{"compound": "ZrTa3B4", "space_group": "Pmm2", "system": "(001) surface, slab: large", "method": "RPBE", "DFT (RPBE) adsorption energy for O* [eV]": -2.18}